DFT results

unsupported 6-cation-layer Hf0.5Zr0.5O2 (101) slab cleaved from the tetragonal P42/nmc phase, indexed on a 3.6 × 3.6 × 5.2 Å cell, Hf and Zr in alternate planes, 1×2 cell, bare, doped with 1 Si for Hf per 90 Å² cell, dopants in the second cation layer at the face with the lower vacuum level before doping by one-shot HSE06 on r²SCAN+rVV10 orbitals and geometries (remark: not checked against measurements; the k-mesh can miss a band edge) => ionisation energy at the face with the higher vacuum level before doping 7.92 eV, IP (face with the lower vacuum level prior to doping) 7.69 eV, EA of the face with the higher vacuum level before doping 2.22 eV, EA, face with the lower undoped vacuum level 1.99 eV, theoretical bandgap energy (counting any surface states) 5.70 eV
unsupported 6-cation-layer Hf0.5Zr0.5O2 (101) slab cleaved from the tetragonal P42/nmc phase, indexed on a 3.6 × 3.6 × 5.2 Å cell, Hf and Zr in alternate planes, bare, doped with 1 Ce for Hf per 45 Å² cell, dopants in the outermost cation layer by r²SCAN+rVV10 (remark: not checked against measurements; the k-mesh can miss a band edge) => ionisation energy at the face closer to the dopants 6.76 eV, far-side ionization potential (IP) 7.15 eV, EEA at the dopant-side face 4.83 eV, electron affinity (EA) at the face farther from the dopants 5.22 eV, theoretical bandgap energy (counting any surface states) 1.93 eV
unsupported (111) nanosheet comprising 6 cationic layers of orthorhombic Pca21-Hf0.5Zr0.5O2, polar axis c, Hf and Zr in alternate planes, with 1 × (OH⁻ added on the positive face and H⁺ added on the negative face), doped with 2 N for O and 1 O vacancy per 45 Å² cell, dopants in the middle layers by r²SCAN+rVV10 (remark: not checked against measurements; sensitive to the arrangement of H; the k-mesh can miss a band edge) => ionization potential of the positively poled surface 6.58 eV, IE of the P⁻ face 5.84 eV, EA of the positively polarized surface 2.66 eV, EA (negative polar face) 1.92 eV, theoretical bandgap energy (counting any surface states) 3.92 eV
6-cation-layer rutile (P42/mnm) TiO2(100) slab in vacuum, 2×2 cell, on both faces each of 1 O replaced by 2 Cl, 54 Å² cell by one-shot HSE06 on r²SCAN+rVV10 orbitals and geometries (remark: not checked against measurements; the k-mesh can miss a band edge) => ionisation energy I (mean of top and bottom faces) 8.84 eV